When tetrakis(tert-butoxo)hafnium adsorbed on a full inhibitor layer of aniline (bound by aniline + OH* → C6H6N* + H2O; 4.2 per nm²) on amorphous HfO2 with 6.7 OH per nm² (1.19 nm² cell, gas at 10 Pa) is calculated with transition-state theory on optB88-vdW//r2SCAN+rVV10 (remark: not checked against measurements; crowded by its periodic images; one patch of a glass that a learned potential made; with estimated vibrations), the log10(θ) at adsorption-desorption equilibrium for the intact molecule, 250 °C, reactions ignored is -4.2.

When trimethoxy(phenyl)silane adsorbed on amorphous Si3N4 with 4.3 NH2 and 4.3 NH per nm² (1.16 nm² cell, gas at 10 Pa) is calculated with transition-state theory on ωB97M-V//r2SCAN+rVV10 (remark: not checked against measurements; one patch of a glass that a learned potential made; the reference surface relaxed to a lower form; the slab has a lower form), the log10(θ) at adsorption-desorption equilibrium for the intact molecule, 250 °C, reactions ignored is -4.9.

When H2 adsorbed on methylated amorphous SiO2 (a model of SiOCH), with 2.8 Si-CH3 and 1.4 OH per nm², carrying the product of O-H* + RuCp2 → O-Ru(C5H5)* + CpH (1.45 nm² periodic slab, gas held at 10 Pa) is calculated with transition-state theory on ωB97M-V//r2SCAN+rVV10 (remark: not checked against measurements; one patch of a glass that a learned potential made; the slab may have a lower form), the log10(θ) at adsorption-desorption equilibrium for the intact molecule, 250 °C, reactions ignored is -6.7.

When H2 adsorbed on a full inhibitor layer of HCOOH (bound by HCOOH → CHO2* + ½ H2; 6.7 per nm²) on bare copper(111) (1.48 nm² periodic slab, gas held at 10 Pa) is calculated with transition-state theory on optB88-vdW//r2SCAN+rVV10 (remark: r2SCAN+rVV10 missed its lab check on layers' densities and losses), the log10(θ) at adsorption-desorption equilibrium for the intact molecule, 250 °C, reactions ignored is -7.9.

When WCl5 adsorbed on bare tungsten(110) (1.13 nm² periodic slab, gas held at 10 Pa) is calculated with transition-state theory on optB88-vdW//r2SCAN+rVV10 (remark: not checked against measurements; a lower, reacted state exists), the log10(θ) at adsorption-desorption equilibrium for the intact molecule, 250 °C, reactions ignored is 0.0.

When SiH3Cl adsorbed on bare Si0.5Ge0.5(100), with buckled dimers (p(2×2)) (1.22 nm² cell, gas at 10 Pa) is calculated with transition-state theory on optB88-vdW//r2SCAN+rVV10 (remark: not checked against measurements; one random arrangement of the alloy), the log10(θ) at adsorption-desorption equilibrium for the intact molecule, 250 °C, reactions ignored is -7.0.

We ran transition-state theory on r2SCAN+rVV10 on H2 adsorbed on a full inhibitor layer of isopropanol (bound by iPrOH + OH* → C3H7O* + H2O; 3.6 per nm²) on amorphous Al₂O₃ film surface with an areal OH density of 7.2/nm² (1.11 nm² periodic slab, gas held at 10 Pa) (remark: this method missed its lab check on layers' densities and losses; one patch of a glass that a learned potential made; the slab has a lower form) and found that its log10(θ) at adsorption-desorption equilibrium for the intact molecule, 250 °C, reactions ignored is -8.7.

We ran transition-state theory on optB88-vdW//r2SCAN+rVV10 on TaCl5 adsorbed on a full inhibitor layer of (dimethylamino)trimethylsilane (bound by SiMe3(NMe2) → SiC5H14N* + ½ H2; 2.0 per nm²) on bare Mo(110) (1.54 nm² cell, gas at 10 Pa) (remark: not checked against measurements; with estimated vibrations) and found that its log10(θ) at adsorption-desorption equilibrium for the intact molecule, 400 °C, reactions ignored is -7.2.

When MoO2Cl2 adsorbed on a full inhibitor layer of trimethoxy(propyl)silane (bound by Si(nPr)(OMe)3 → SiC6H15O3* + ½ H2; 1.9 per nm²) on bare ruthenium(0001) (1.57 nm² periodic slab, gas held at 10 Pa) is calculated with transition-state theory on optB88-vdW//r2SCAN+rVV10 (remark: not checked against measurements; it binds more strongly between the inhibitors; the adsorbed precursor is ionized, so this holds only at about one per cell; with estimated vibrations), the log10(θ) at adsorption-desorption equilibrium for the intact molecule, 400 °C, reactions ignored is -5.7.

We ran transition-state theory on HSE06-D3(BJ)//r2SCAN+rVV10 on butanethiol adsorbed on hydroxylated (1̄11) surface of monoclinic ZrO₂, with 4.5 bridging OH groups per nm² (1.33 nm² periodic slab, gas held at 10 Pa) (remark: not checked against measurements; includes a rearrangement of the surface) and found that its log10(θ) at adsorption-desorption equilibrium for the intact molecule, 250 °C, reactions ignored is -1.1.

We ran transition-state theory on optB88-vdW//r2SCAN+rVV10 on tris(acetylacetonato)ruthenium adsorbed on amorphous WO₃ surface bearing 4.1 OH groups per square nanometer, a model of the native oxide on W metal (1.46 nm² periodic slab, gas held at 10 Pa) (remark: not checked against measurements; one patch of a glass that a learned potential made) and found that its log10(θ) at adsorption-desorption equilibrium for the intact molecule, 250 °C, reactions ignored is -0.2.

When HfI4 adsorbed on OH-covered Cu₂O(100) (5.6 bridging OH per nm²), a model for native Cu oxide (1.43 nm² periodic slab, gas held at 10 Pa) is calculated with transition-state theory on rev-vdW-DF2//r2SCAN+rVV10 (remark: not checked against measurements; includes a rearrangement of the surface), the log10(θ) at adsorption-desorption equilibrium for the intact molecule, 250 °C, reactions ignored is -0.2.

We ran transition-state theory on r2SCAN+rVV10 on MoCl5 adsorbed on a full inhibitor layer of aniline (bound by aniline → C6H6N* + ½ H2; 4.3 per nm²), less one molecule per cell, on bare NiAl(110) slab (0.92 nm² periodic slab, gas held at 10 Pa) (remark: not checked against measurements; the inhibitors move aside, over an unknown barrier; with estimated vibrations) and found that its log10(θ) at adsorption-desorption equilibrium for the intact molecule, 400 °C, reactions ignored is 0.0.

We ran transition-state theory on r2SCAN+rVV10 on dichlorobis(cyclopentadienyl)hafnium adsorbed on clean C54-TiSi₂(001) surface (1.57 nm² periodic slab, gas held at 10 Pa) (remark: not checked against measurements; the adsorbed molecule has a nearly broken bond; the slab has a lower form) and found that its log10(θ) at adsorption-desorption equilibrium for the intact molecule, 250 °C, reactions ignored is 0.0.

We ran transition-state theory on optB88-vdW//r2SCAN+rVV10 on tricarbonyl(trimethylenemethane)ruthenium adsorbed on a full inhibitor layer of (dimethylamino)trimethylsilane (bound by SiMe3(NMe2) → SiC5H14N* + ½ H2; 1.8 per nm²) on bare platinum(111) (1.67 nm² periodic slab, gas held at 10 Pa) (remark: not checked against measurements; it binds more strongly between the inhibitors; rates may be too high at low temperature; with estimated vibrations) and found that its log10(θ) at adsorption-desorption equilibrium for the intact molecule, 250 °C, reactions ignored is -8.2.

We ran transition-state theory on r2SCAN+rVV10 on PH3 adsorbed on Ge(100)-p(2×2) (bare surface, buckled dimers) (1.28 nm² periodic slab, gas held at 10 Pa) and found that its log10(θ) at adsorption-desorption equilibrium for the intact molecule, 250 °C, reactions ignored is -1.9.

When bis(tert-butylimido)bis(dimethylamido)molybdenum adsorbed on a full inhibitor layer of trimethoxy(propyl)silane (bound by Si(nPr)(OMe)3 → SiC5H13O2* + CH3O*; 1.7 per nm²) on bare TiN(100) slab (1.78 nm² periodic slab, gas held at 10 Pa) is calculated with transition-state theory on r2SCAN+rVV10 (remark: not checked against measurements; its electronic state is in doubt; with estimated vibrations), the log10(θ) at adsorption-desorption equilibrium for the intact molecule, 250 °C, reactions ignored is -9.8.

When HfCl4 adsorbed on a full inhibitor layer of ethanol (bound by EtOH + OH* → C2H5O* + H2O; 4.1 per nm²) on amorphous TiO₂ film surface with an areal OH density of 4.1/nm² (1.46 nm² periodic slab, gas held at 10 Pa) is calculated with transition-state theory on optB88-vdW//r2SCAN+rVV10 (remark: not checked against measurements; one patch of a glass that a learned potential made; with estimated vibrations), the log10(θ) at adsorption-desorption equilibrium for the intact molecule, 250 °C, reactions ignored is 0.0.

We ran transition-state theory on ωB97M-V//r2SCAN+rVV10 on (dimethylamino)trimethylsilane adsorbed on amorphous Ta₂O₅ film surface with an areal OH density of 4.7/nm² (1.27 nm² periodic slab, gas held at 10 Pa) (remark: not checked against measurements; one patch of a glass that a learned potential made; the slab has a lower form) and found that its log10(θ) at adsorption-desorption equilibrium for the intact molecule, 250 °C, reactions ignored is -2.7.